Simulation summary

According to r²SCAN, cubic AgCdCr4Se8 (space group F-43m) has a magnetisation of 0.42 T and a spin polarisation at Fermi level of 58 %.

According to r²SCAN, triclinic Eu8In3 (space group P-1) has an electrons per atom (filled shells, Eu 5d) of 1.4, a band centre from the Fermi level (filled shells, Eu 5d) of -1.26 eV, an electrons per atom (filled shells, Eu 4f) of 6.9, a band centre from the Fermi level (filled shells, Eu 4f) of -0.45 eV, an electrons per atom (filled shells, In 5s) of 1.1 and a band centre from the Fermi level (filled shells, In 5s) of -5.13 eV.